First-principles data

DFT (r2SCAN) gives NdIr2 in Fd-3m a density of states within about 0.2 eV of the Fermi level of 1.716 states/eV per atom, a spin polarisation near the Fermi level of 76.68 % and a largest spin moment on one atom of 2.981 μB.
DFT (PBEsol) gives KInSe in Cmcm (keeping the KAuSe lattice) a density of states within about 0.2 eV of the Fermi level of 0.408 states/eV per atom.
DFT (PBEsol) predicts that HfTaNb2C2 in P3m1 (keeping the TiTaNb2C2 lattice) has a density of states within about 0.2 eV of the Fermi level of 0.634 states/eV per atom, a Drude plasma energy (mean over directions) of 3.270 eV, a Drude plasma energy (in the basal plane) of 3.416 eV, a Drude plasma energy (along c) of 2.958 eV, a resistivity times mean free path, ρλ (mean over directions) of 15.08 10⁻¹⁶ Ω m² and a resistivity times mean free path, ρλ (in the basal plane) of 14.05 10⁻¹⁶ Ω m².
r²SCAN+SOC predicts that Ta5Zr in Cmmm has a density of states within about 0.2 eV of the Fermi level of 1.427 states/eV per atom.